{"formula": "free-standing HfO₂ slab (parent phase: monoclinic P21/c, orientation: (100), cation layers: 5)", "case": "pristine surface", "xc": "r2SCAN+rVV10", "remark": "not checked against measurements", "mean cation Bader charge in cation layer 1 (counted from the face with the higher vacuum level) [e]": 2.57, "mean cation Bader charge in cation layer 2 (counted from the face with the higher vacuum level) [e]": 2.64, "mean cation Bader charge in cation layer 3 (counted from the face with the higher vacuum level) [e]": 2.65, "mean cation Bader charge in cation layer 4 (counted from the face with the higher vacuum level) [e]": 2.63, "mean cation Bader charge in cation layer 5 (counted from the face with the higher vacuum level) [e]": 2.58}
{"formula": "free-standing ZrO₂ slab (parent phase: monoclinic P21/c, orientation: (100), cation layers: 6)", "case": "εxx = εyy = +3%, clean slab", "xc": "r2SCAN+rVV10", "remark": "not checked against measurements", "mean cation Bader charge in cation layer 1 (counted from the surface, mean of both faces) [e]": 2.58, "mean cation Bader charge in cation layer 2 (counted from the surface, mean of both faces) [e]": 2.66, "mean cation Bader charge in cation layer 3 (counted from the surface, mean of both faces) [e]": 2.67}